Simulation summary

* ScZrNi2Al4 (space group Amm2): DFT (r2SCAN) phonon energy at 50% accumulation of the 77 K electrical resistivity 18 meV
* Hf2Pd (space group #139): DFT (r2SCAN) phonon energy at 50% accumulation of the 77 K electrical resistivity 11 meV
* ScRhIrSi2 (space group #119): DFT (r2SCAN) phonon energy at 50% accumulation of the 77 K electrical resistivity 16 meV
* AuCu3-type lanthanum tristannide: PBEsol with spin–orbit coupling phonon energy at 50% accumulation of the 77 K electrical resistivity 8.2 meV
* MoPd2Au (space group #123): PBEsol with spin–orbit coupling phonon energy at 50% accumulation of the 77 K electrical resistivity 12 meV
* Au2Bi (space group Fd-3m): PBEsol with spin–orbit coupling phonon energy at 50% accumulation of the 77 K electrical resistivity 5.2 meV
* Tb3Cu4Si4 (space group #71): DFT (r2SCAN) phonon energy at 50% accumulation of the 77 K electrical resistivity 13 meV
* BaIrGe3 (space group #107): PBEsol with spin–orbit coupling phonon energy at 50% accumulation of the 77 K electrical resistivity 12 meV
* Ni3Sn4 (space group #166): DFT (r2SCAN) phonon energy at 50% accumulation of the 77 K electrical resistivity 13 meV
* tantalum hemicarbide (Ta2C) (space group #58): PBEsol with spin–orbit coupling phonon energy at 50% accumulation of the 77 K electrical resistivity 18 meV
* tin triphosphide (SnP3) (space group #166): PBEsol with spin–orbit coupling phonon energy at 50% accumulation of the 77 K electrical resistivity 13 meV
* B2 HfRu (space group Pm-3m): DFT (r2SCAN) phonon energy at 50% accumulation of the 77 K electrical resistivity 17 meV
* YScPt2Ga2 (space group #164): PBEsol with spin–orbit coupling phonon energy at 50% accumulation of the 77 K electrical resistivity 5.4 meV
* tungsten mononitride (WN) (space group #8): DFT (r2SCAN) phonon energy at 50% accumulation of the 77 K electrical resistivity 14 meV
* PdTi2S4 (space group #12): DFT (r2SCAN) phonon energy at 50% accumulation of the 77 K electrical resistivity 8.4 meV
* NdCuSb2 (space group #129): DFT (r2SCAN) phonon energy at 50% accumulation of the 77 K electrical resistivity 12 meV